DFT results

1. conversion of the ring species cyclo[C(CC)CHCH(O)CHCHCH]* to cyclo[C(CC)CCH(O)CHCHCH]* with release of H* onto Mo(111): harmonic transition-state theory on optB88-vdW//rev-vdW-DF2 (remark: the same calculation in rev-vdW-DF2 missed its lab check on barriers) base-10 logarithm of the forward reaction rate constant in s⁻¹ at 200 °C 6.5, base-10 logarithm of the forward reaction rate constant in s⁻¹ at 300 °C 7.6, base-10 logarithm of the forward reaction rate constant in s⁻¹ at 400 °C 8.4, log10 kb (s⁻¹ per site, unit coverages) at 300 °C 3.9
2. CpTiCl3* + AlH3* → CpTiCl2* + AlH3Cl* on the Al-terminated Al3Ti(110) surface: harmonic transition-state theory on RPBE//rev-vdW-DF2 (remark: only an estimate, as no saddle converged) common logarithm of the rate constant of the forward reaction in s⁻¹ per site, at 200 °C and unit coverages 4.4, common logarithm of the rate constant of the forward reaction in s⁻¹ per site, at 300 °C and unit coverages 5.9, common logarithm of the rate constant of the forward reaction in s⁻¹ per site, at 400 °C and unit coverages 6.9, log10 kb (s⁻¹ per site, unit coverages) at 300 °C 2.0
3. reaction Ir(hfac)(CO)* → Ir(hfac)* + CO* on Ir(111), hfac: hexafluoroacetylacetonate: harmonic transition-state theory on r2SCAN+rVV10//rev-vdW-DF2 (remark: the same calculation in rev-vdW-DF2 missed its lab check on barriers) base-10 logarithm of the forward reaction rate constant in s⁻¹ at 200 °C 6.2, base-10 logarithm of the forward reaction rate constant in s⁻¹ at 300 °C 7.4, base-10 logarithm of the forward reaction rate constant in s⁻¹ at 400 °C 8.3, log10 kb (s⁻¹ per site, unit coverages) at 300 °C 7.8
4. CH3CH2OH* + Cl* → CH3CH2O* + HCl* on Rh(111) (6.0 Cl/nm² precoverage), surface cell area 1.01 nm²: harmonic transition-state theory on rev-vdW-DF2 (remark: this method missed its lab check on clean surfaces' barriers) common logarithm of the rate constant of the forward reaction in s⁻¹ per site, at 200 °C and unit coverages -4.1, common logarithm of the rate constant of the forward reaction in s⁻¹ per site, at 300 °C and unit coverages -1.3, common logarithm of the rate constant of the forward reaction in s⁻¹ per site, at 400 °C and unit coverages 0.6, log10 kb (s⁻¹ per site, unit coverages) at 300 °C 6.8
5. the reaction SiCl3CH3* → CH3* + SiCl3* on Si-terminated NbSi2(10-12): harmonic transition-state theory on optB88-vdW//rev-vdW-DF2 (remark: the same calculation in rev-vdW-DF2 missed its lab check on barriers; a lower path, on which other bonds change too, may exist; only an estimate, as no saddle converged) base-10 logarithm of the forward reaction rate constant in s⁻¹ at 200 °C -5.0, base-10 logarithm of the forward reaction rate constant in s⁻¹ at 300 °C -2.1, base-10 logarithm of the forward reaction rate constant in s⁻¹ at 400 °C -0.1, log10 kb (s⁻¹ per site, unit coverages) at 300 °C -5.5, log10 of the reaction probability per gas-surface collision at 300 °C -13.9
6. HCN* dissociation into CH* and N* on the Si-terminated C49-TiSi2(021) surface (a < c < b): harmonic transition-state theory on r2SCAN+rVV10//rev-vdW-DF2 (remark: the same calculation in rev-vdW-DF2 missed its lab check on barriers) base-10 logarithm of the forward reaction rate constant in s⁻¹ at 200 °C 5.9, base-10 logarithm of the forward reaction rate constant in s⁻¹ at 300 °C 7.2, base-10 logarithm of the forward reaction rate constant in s⁻¹ at 400 °C 8.1, log10 kb (s⁻¹ per site, unit coverages) at 300 °C -5.4, log10 of the reaction probability per gas-surface collision at 300 °C 0.0
7. the reaction CH3OH* + O* → CH3O* + OH* on Ru(10-11): harmonic transition-state theory on optB88-vdW//rev-vdW-DF2 (remark: the same calculation in rev-vdW-DF2 missed its lab check on barriers) common logarithm of the rate constant of the forward reaction in s⁻¹ per site, at 200 °C and unit coverages 10.3, common logarithm of the rate constant of the forward reaction in s⁻¹ per site, at 300 °C and unit coverages 10.6, common logarithm of the rate constant of the forward reaction in s⁻¹ per site, at 400 °C and unit coverages 10.8, log10 kb (s⁻¹ per site, unit coverages) at 300 °C 8.0
8. hydrogen transfer from adsorbed CHCHCHCHCH to the Si-terminated (10-11) surface of hexagonal MoSi2 to form adsorbed CHCHCHCCH: harmonic transition-state theory on RPBE//rev-vdW-DF2 base-10 logarithm of the forward reaction rate constant in s⁻¹ at 200 °C 3.6, base-10 logarithm of the forward reaction rate constant in s⁻¹ at 300 °C 5.3, base-10 logarithm of the forward reaction rate constant in s⁻¹ at 400 °C 6.4, log10 kb (s⁻¹ per site, unit coverages) at 300 °C 5.4
9. CHNH2(ads) → CNH2(ads) + H(ads) on RhAl(110) with mixed Al/Rh termination: harmonic transition-state theory on optB88-vdW//rev-vdW-DF2 (remark: the same calculation in rev-vdW-DF2 missed its lab check on barriers) base-10 logarithm of the forward reaction rate constant in s⁻¹ at 200 °C 5.9, base-10 logarithm of the forward reaction rate constant in s⁻¹ at 300 °C 7.1, base-10 logarithm of the forward reaction rate constant in s⁻¹ at 400 °C 8.0, log10 kb (s⁻¹ per site, unit coverages) at 300 °C 5.0
10. surface reaction TaBr5(ads) + AlI2(ads) → TaBr4(ads) + AlBrI2(ads) on Al-terminated Al3Ta(110): harmonic transition-state theory on r2SCAN+rVV10//rev-vdW-DF2 (remark: the same calculation in rev-vdW-DF2 missed its lab check on barriers; close to its periodic image, so may depend on the cell's size) common logarithm of the rate constant of the forward reaction in s⁻¹ per site, at 200 °C and unit coverages 10.7, common logarithm of the rate constant of the forward reaction in s⁻¹ per site, at 300 °C and unit coverages 11.0, common logarithm of the rate constant of the forward reaction in s⁻¹ per site, at 400 °C and unit coverages 11.2, log10 kb (s⁻¹ per site, unit coverages) at 300 °C -1.0
11. reaction Ru(Me-amd)(CO)2* → Ru(Me-amd)(CO)* + CO* on Ru/Si-terminated CsCl-type RuSi(110), Me-amd: N,N'-dimethylacetamidinate: harmonic transition-state theory on RPBE//rev-vdW-DF2 base-10 logarithm of the forward reaction rate constant in s⁻¹ at 200 °C 9.5, base-10 logarithm of the forward reaction rate constant in s⁻¹ at 300 °C 10.4, base-10 logarithm of the forward reaction rate constant in s⁻¹ at 400 °C 11.1, log10 kb (s⁻¹ per site, unit coverages) at 300 °C 7.7
12. the reaction CH3N(CH3)CHO* → CH3N(CH)CH3* + O* on Cu(111): harmonic transition-state theory on RPBE//rev-vdW-DF2 (remark: the reactant is unbound in this method, so this means little) base-10 logarithm of the forward reaction rate constant in s⁻¹ at 200 °C -8.1, base-10 logarithm of the forward reaction rate constant in s⁻¹ at 300 °C -4.6, base-10 logarithm of the forward reaction rate constant in s⁻¹ at 400 °C -2.1
13. CH3NH(ads) → CH3N(ads) + H(ads) on IrAl(110) with mixed Al/Ir termination: harmonic transition-state theory on r2SCAN+rVV10//rev-vdW-DF2 (remark: the same calculation in rev-vdW-DF2 missed its lab check on barriers) base-10 logarithm of the forward reaction rate constant in s⁻¹ at 200 °C 6.0, base-10 logarithm of the forward reaction rate constant in s⁻¹ at 300 °C 7.4, base-10 logarithm of the forward reaction rate constant in s⁻¹ at 400 °C 8.3, log10 kb (s⁻¹ per site, unit coverages) at 300 °C 2.4
14. CH2OH(ads) → HCHO(ads) + H(ads) on Al-terminated RuAl(100): harmonic transition-state theory on rev-vdW-DF2 (remark: this method missed its lab check on barriers) base-10 logarithm of the forward reaction rate constant in s⁻¹ at 200 °C 8.4, base-10 logarithm of the forward reaction rate constant in s⁻¹ at 300 °C 9.1, base-10 logarithm of the forward reaction rate constant in s⁻¹ at 400 °C 9.6, log10 kb (s⁻¹ per site, unit coverages) at 300 °C 5.4
15. elementary step CHOH* → CH* + OH* on CoAl(110) with mixed Al/Co termination: harmonic transition-state theory on optB88-vdW//rev-vdW-DF2 (remark: the same calculation in rev-vdW-DF2 missed its lab check on barriers) base-10 logarithm of the forward reaction rate constant in s⁻¹ at 200 °C 13.0, base-10 logarithm of the forward reaction rate constant in s⁻¹ at 300 °C 13.1, base-10 logarithm of the forward reaction rate constant in s⁻¹ at 400 °C 13.1, log10 kb (s⁻¹ per site, unit coverages) at 300 °C 1.9
16. CHOH* dissociation to COH* and H* on the Mo/N termination of β-Mo2N(001): harmonic transition-state theory on optB88-vdW//rev-vdW-DF2 (remark: the same calculation in rev-vdW-DF2 missed its lab check on barriers; the program warned about an electronic state; only an estimate, as no saddle converged) base-10 logarithm of the forward reaction rate constant in s⁻¹ at 200 °C 10.0, base-10 logarithm of the forward reaction rate constant in s⁻¹ at 300 °C 10.5, base-10 logarithm of the forward reaction rate constant in s⁻¹ at 400 °C 10.9